TASK gives gallium on the silicon site near the interface of a-SiO2 on a-InGaZnO4 (a-SiO2 side, 0.3 Å from interface 2, site with 4 O nearest neighbors) (remark: one site in one model; one charge is only metastable; involves a charge at which the stack's own anions bond to each other; the same calculation in HSE06 missed its lab check) a thermodynamic transition level ε(+1/0) relative to the valence band maximum of amorphous InGaZnO4 of -0.90 eV.
TASK gives nitrogen substituting for oxygen together with added hydrogen near the amorphous Al2O3/amorphous InGaZnO4 interface (distance from interface 2 into the amorphous InGaZnO4: 2.7 Å) (remark: one site in one model; a metastable level in HSE06; the glass itself may hold the carrier; the passivant doesn't stay bonded at the defect; a nearby site is lower; a lower state of another sort isn't counted; includes a wider rearrangement of the stack; an unsure charge correction; the same calculation in HSE06 missed its lab check) a thermodynamic transition level ε(+5/+4) relative to the valence band maximum of amorphous InGaZnO4 of 0.86 eV.